First-principles data

Q: What does r²SCAN ΔSCF on HSE06 geometries give for a Si atom (bonded to 3 O at 1.61 to 1.65 Å and 1 Si at 2.49 Å; 1.2 Å from the defect's centre; 5.6 Å into the amorphous SiO2 from the other interface) at an O vacancy (charge 0; 5.2 Å into the amorphous SiO2 from the interface) in a stack of SiO$_2$ on (001) silicon (model 2) (remark: atoms' shifts narrowly missed their lab check; one small model of the interface; the frozen core made Si's shifts 12% too large in test molecules; includes this model's interface dipole)?
A: The core-level Si 2p binding-energy shift (relative to the mean line inside the Si without the defect) is 3.68 eV.